| Formula | Symmetry | System | Functional | Computed smallest direct gap [eV] |
|---|---|---|---|---|
| SScSe₃YZn | P1 | in the ZnScInSSe₃ lattice | r²SCANh | 3.152 |
| GaInLi₂Se₄ | I4̄ | pressurized to 8 GPa | GLLB-SC | 3.750 |
| Cl₄CuGa | I4̄ | (001)-plane biaxial strain: -1% | r2SCAN meta-GGA | 2.423 |
| SBr | Aea2 | - | MS0 | 2.994 |